Calculated properties

compound; system; method; remark; charge state stable throughout the band gap of In₀.₅Ga₀.₅As [e]
an O vacancy near the interface of Al2O3 on As-terminated In0.5Ga0.5As(001); 1.0 Å into the amorphous Al2O3 from interface 1, the upper As-terminated (001) face of In0.5Ga0.5As against Al2O3, at a site bonded to 3 Al; r2SCAN; "one site in one model; shallow levels aren't counted; includes a wider rearrangement of the stack"; 0.00